Crystal & Symmetry & Functional & Remark & E$_f$ [eV/atom] \\
\hline
tetragonal LaPbSc & #139 & LDA+SOC & doubtful: it includes the strain energy of another functional's geometry & -0.5 \\